Simulation summary

monoclinic Y2Hf2N3 (No. 12), (100) face, top layer a half layer of Y, then Hf and, on the other side, top layer a half layer of Y, then N
functional: r²SCAN
mean surface energy: 2.20 J/m²
mean tensile surface stress averaged over directions: 0.3 N/m